Calculated properties

orthorhombic calcium tin oxide by r2SCAN+rVV10, averaged at 300 K → mean hole mass 3.84 mₑ